- Zn4Cd2S3Se3 in Pm, Hg at the Zn position (site 1 of 4), 1/8 substitution: hybrid DFT (HSE06) (remark: doubtful: it includes the strain energy of another functional's geometry) substitution energy E_sub 1.29 eV
- Al4CoRh2Ir in R-3m, (10-10)-oriented surface, film thickness 6.0 Å: DFT (PBEsol) work function φ 4.60 eV